rev-vdW-DF2//r2SCAN+rVV10 predicts that the reaction O-AlMe(OiPr)* + O3 → O-Al(OiPr)(OOOMe)* (oxidant's insertion; following O-H* + AlMe2(OiPr) → O-AlMe(OiPr)* + CH4; the grafted Al is bonded to one O and one OH of the surface) on α-cristobalite SiO2(101) with single silanols (one OH per surface Si) at 4.9 per nm² (in-plane supercell area 1.63 nm²) (remark: not checked against measurements; a barrierless path may exist; a lower path may exist; one determinant describes ozone poorly) has an activation energy from the adsorbed state of 0.05 eV, an ETS − E(separated reactants) of -0.18 eV, an energy barrier of the reverse step of 3.01 eV and an overall kinetic barrier (largest cumulative energy climb between any state and a later one) of 0.05 eV.